First-principles data

Within r²SCAN, AuNi₂ (I4/mmm, no. 139) is found to have a theoretical energy gap of 0.0 eV.